r2SCAN gives Ag4GaAl (P-1) an Ag–Al nearest-neighbor distance of 2.76 Å, an Ag–Ga nearest-neighbor distance of 2.76 Å and a smallest silver–silver separation d_min of 2.79 Å.

r2SCAN predicts that tetragonal FeCoGa2 (No. 123) has a Co–Ga nearest-neighbor distance of 2.47 Å and a Fe–Ga nearest-neighbor distance of 2.57 Å.

r2SCAN gives orthorhombic Zr6CoNi (No. 38) a Zr–Co nearest-neighbor distance of 2.58 Å and a Zr–Ni nearest-neighbor distance of 2.61 Å.

r2SCAN+rVV10 gives La3Sb2Se (P-3m1) a La–Se nearest-neighbor distance of 3.14 Å and a La–Sb nearest-neighbor distance of 3.20 Å.

r2SCAN predicts that monoclinic TbYO2(OH)2 (No. 6) has an O–H nearest-neighbor distance of 0.96 Å, an Y–O nearest-neighbor distance of 2.27 Å and a Tb–O nearest-neighbor distance of 2.28 Å.

r2SCAN gives monoclinic K2PuZrS4 (No. 10) a Zr–S nearest-neighbor distance of 2.63 Å, a Pu–S nearest-neighbor distance of 2.80 Å and a K–S nearest-neighbor distance of 3.10 Å.

r2SCAN+U gives tetragonal CaMg30CoO32 (No. 123) a Mg–O nearest-neighbor distance of 2.01 Å, a Co–O nearest-neighbor distance of 2.02 Å and a Ca–O nearest-neighbor distance of 2.21 Å.

r2SCAN predicts that orthorhombic YRh2Si (No. 63) has a Rh–Si nearest-neighbor distance of 2.30 Å and an Y–Rh nearest-neighbor distance of 2.98 Å.

r2SCAN gives orthorhombic V2RuIr (No. 71) a smallest vanadium–vanadium separation d_min of 2.49 Å, a V–Ir nearest-neighbor distance of 2.61 Å and a V–Ru nearest-neighbor distance of 2.62 Å.

r2SCAN predicts that LaMgNiZn2 (Imm2) has a Ni–Zn nearest-neighbor distance of 2.49 Å, a Mg–Ni nearest-neighbor distance of 2.65 Å and a La–Ni nearest-neighbor distance of 3.03 Å.

r2SCAN predicts that tetragonal ZrRh3Al2 (No. 123) has a Rh–Al nearest-neighbor distance of 2.57 Å and a Zr–Rh nearest-neighbor distance of 2.86 Å.

r2SCAN gives orthorhombic Ag8GaAl4 (No. 38) an Ag–Ga nearest-neighbor distance of 2.69 Å, an Ag–Al nearest-neighbor distance of 2.73 Å and a smallest silver–silver separation d_min of 2.81 Å.

r2SCAN gives monoclinic Ca3In8 (No. 12) a smallest indium–indium separation d_min of 2.85 Å and a Ca–In nearest-neighbor distance of 3.34 Å.

r2SCAN+rVV10 gives orthorhombic Bi2OSF2 (No. 26) a Bi–O nearest-neighbor distance of 2.18 Å, a Bi–F nearest-neighbor distance of 2.43 Å and a Bi–S nearest-neighbor distance of 2.63 Å.

r2SCAN predicts that cubic BaRhZn3 (No. 221) has a Rh–Zn nearest-neighbor distance of 2.43 Å and a Ba–Zn nearest-neighbor distance of 3.44 Å.

r2SCAN+rVV10 predicts that hexagonal CsMgI3 (No. 194) has a Mg–I nearest-neighbor distance of 2.91 Å and a Cs–I nearest-neighbor distance of 4.08 Å.

r2SCAN predicts that monoclinic YNbB3 (No. 11) has a smallest boron–boron separation d_min of 1.76 Å, a Nb–B nearest-neighbor distance of 2.36 Å and an Y–B nearest-neighbor distance of 2.66 Å.

r2SCAN predicts that Y2Pd9In (P4/mmm) has a Pd–In nearest-neighbor distance of 2.82 Å, a smallest palladium–palladium separation d_min of 2.82 Å and an Y–Pd nearest-neighbor distance of 2.88 Å.

r2SCAN predicts that tetragonal CrMn2Co (No. 123) has a Mn–Co nearest-neighbor distance of 2.50 Å and a Cr–Mn nearest-neighbor distance of 2.57 Å.

r2SCAN+rVV10 predicts that rhombohedral Yb2SbI (No. 166) has an Yb–Sb nearest-neighbor distance of 3.04 Å and an Yb–I nearest-neighbor distance of 3.30 Å.

r2SCAN+U gives monoclinic CrP2O7 (No. 4) a P–O nearest-neighbor distance of 1.50 Å and a Cr–O nearest-neighbor distance of 1.87 Å.

r2SCAN+U predicts that monoclinic Na2PbPuCl8 (No. 10) has a Pu–Cl nearest-neighbor distance of 2.60 Å, a Na–Cl nearest-neighbor distance of 2.70 Å and a Pb–Cl nearest-neighbor distance of 2.77 Å.

r2SCAN predicts that monoclinic Sr4MgIn (No. 15) has a Sr–In nearest-neighbor distance of 3.40 Å and a Sr–Mg nearest-neighbor distance of 3.48 Å.

r2SCAN predicts that hexagonal NbMnSi (No. 189) has a Mn–Si nearest-neighbor distance of 2.40 Å and a Nb–Si nearest-neighbor distance of 2.64 Å.

r2SCAN predicts that Sc3Ir7Si4 (C2/m) has an Ir–Si nearest-neighbor distance of 2.31 Å, a Sc–Si nearest-neighbor distance of 2.76 Å and a Sc–Ir nearest-neighbor distance of 2.85 Å.

r2SCAN predicts that rhombohedral Li2BaCd2Ge2 (No. 166) has a Cd–Ge nearest-neighbor distance of 2.70 Å, a Li–Ge nearest-neighbor distance of 2.74 Å and a Ba–Ge nearest-neighbor distance of 3.48 Å.

r2SCAN gives orthorhombic Mg3In (No. 47) a Mg–In nearest-neighbor distance of 3.13 Å and a smallest magnesium–magnesium separation d_min of 3.13 Å.

r2SCAN+rVV10 gives HgInAlTe2Se2 (P1) an Al–Se nearest-neighbor distance of 2.40 Å, an In–Se nearest-neighbor distance of 2.62 Å, an Al–Te nearest-neighbor distance of 2.63 Å and a Hg–Se nearest-neighbor distance of 2.70 Å.

r2SCAN+rVV10 predicts that monoclinic Rb2TeBr4F2 (No. 12) has a Te–F nearest-neighbor distance of 2.05 Å, a Te–Br nearest-neighbor distance of 2.73 Å and a Rb–F nearest-neighbor distance of 2.82 Å.

r2SCAN predicts that tetragonal MgPt7Sb2 (No. 139) has a Pt–Sb nearest-neighbor distance of 2.69 Å and a Mg–Pt nearest-neighbor distance of 2.79 Å.

r2SCAN+rVV10 gives monoclinic CsTlTiTe3 (No. 15) a Ti–Te nearest-neighbor distance of 2.59 Å, a Tl–Te nearest-neighbor distance of 3.25 Å and a Cs–Te nearest-neighbor distance of 3.79 Å.

r2SCAN gives tetragonal IrCuZn2 (No. 139) a Cu–Zn nearest-neighbor distance of 2.60 Å and an Ir–Zn nearest-neighbor distance of 2.60 Å.